First-principles data

Calculations on the band of the torsion of CH3 bonded to C (mixed with the Hf-N stretch of N bonded to two C and Hf; one mode per cell) at the reacting site after the step (O)2Hf(NEtMe)2* + H2O → (O)2Hf(NEtMe)(OH)* + HNEtMe (earlier: Hf(NEtMe)4 binds at O-H and loses NEtMe as HNEtMe, then the grafted group loses NEtMe as HNEtMe to another O-H) on amorphous SiO2 surface model (OH coverage = 4.1 nm⁻²) (in-plane cell area of 1.5 nm²) with GGA-PBEsol (remark: not checked against measurements; one small patch, and a learned potential made the glass; the product may have lower forms; rough, from few k-points) yield an infrared band strength per cell, summed over the two in-plane axes of 18 km/mol. Calculations on the band of the Ge-Si stretch of SiH3 bonded to Ge (one mode per cell) at the reacting site after the step SiH3Cl(g) → SiH3* + Cl* (at the two atoms of one dimer (bare Ge and bare Ge)) on Si(001)-(2×1) slab with the remaining surface sites passivated by hydrogen (in-plane cell area of 2.4 nm²) with GGA-PBEsol (remark: not checked against measurements; the product may have lower forms) yield a per-cell infrared absorption intensity for light polarized normal to the surface of 0.1 km/mol. With HSE06-D3(BJ), we obtain for the band of the rock of NH2 bonded to Si (3 modes per cell) at the reacting site before the step N-H* + RuCp2 → N-Ru(C5H5)* + CpH on β-Si3N4(0001) with 6.0 NH2 and 6.0 NH per nm² (1.5 nm² cell) (remark: not checked against measurements) a per-cell infrared absorption intensity for light polarized normal to the surface of 4.0 km/mol. With GGA-PBEsol, we obtain for the band of the O-H stretch of weakly hydrogen-bonded OH bonded to In and Zn (one mode per cell) at the reacting site after the step O-H* + O-SiH2(NEt2)* → (O)2SiH2* + HNEt2 (earlier: SiH2(NEt2)2 binds at O-H and loses NEt2 as HNEt2) on amorphous InGaZnO4 surface model (OH coverage = 6.9 nm⁻²) (in-plane cell area of 1.2 nm²) (remark: not checked against measurements; one small patch, and a learned potential made the glass; the product may have lower forms) a per-cell infrared absorption intensity for light polarized normal to the surface of 6.6 km/mol.